Crystal	Symmetry	Method	Formation energy [eV/atom]
NaLiPbGeS4	I-4	PBEsol	-0.80
MgCuAl	No. 189	PET-OMat-S (machine-learned potential)	-0.15
Ba<sub>2</sub>ZnTe<sub>2</sub>F<sub>2</sub>	No. 115	HSE06	-2.48
Li2CdBr4	P-42m	r2SCAN+D3(BJ)-ATM	-1.57